[PET-MAD-S 1.6 (machine-learned potential)] KCo2In9 [P6/mmm, no. 191] (remark: without LO-TO splitting): highest phonon wavenumber at q = 0 (without LO–TO splitting) = 263 cm^-1
[PBE+D3(BJ)] Ti2W3 [Fmmm, no. 69], (010)-plane biaxial strain: -2.25%: DOS within ~0.2 eV of EF = 1.053 states/eV per atom, energy difference ΔE with respect to the unstrained lattice = 18.62 meV atom⁻¹, mean in-plane normal stress in the tension-positive convention = -8.737 GPa
[optB88-vdW] Cd3SSeTe [Imm2, no. 44], lattice parameters set to Hg3SSeTe values: harmonic average of the effective mass of holes over crystal directions = 0.147 m0
[PET-OMAD-S (machine-learned potential)] HfZrSe4 [Cmmm, no. 65]: volume per atom = 25.5 A^3/atom
[EAM (force field)] Fe3Co10Pd [P3m1]: min. optical phonon freq. at Γ (imag. as negative) = 27.24 cm^-1
[DFT-PBEsol] vacancy-ordered double perovskite Cs2PtCl6: static k value = 5.6
[PBE+U] Gd5CoTl3 [P6_3/mcm, no. 193]: net magnetization = 4.14 μB per atom
[DFT-PBEsol] TiMoN2O2 [C2/m, no. 12], (010)-plane biaxial strain: +0.5%: volume per atom = 12.5 A^3/atom
[r2SCAN+D3(BJ)-ATM] Hg8S3Se3Te2 [P3m1, no. 156]: volume per atom = 29.2 A^3/atom
[MACE-MPA-0 (machine-learned potential)] Al3PAs2 [P3m1, no. 156], uniaxially strained by -3% along [11-20], zero transverse strain: energy difference ΔE with respect to the unstrained lattice = 9.464 meV atom⁻¹, uniaxial normal stress (compression negative) = -4.546 GPa
[DFT (LDA)] Na3LiZn2S4 [Imm2], at 10 GPa: calculated VBM–CBM gap = 1.68 eV
[hybrid DFT (HSE06)] spinel CoFe2O4: largest single-site spin moment (m_max) = 4.069 μ_B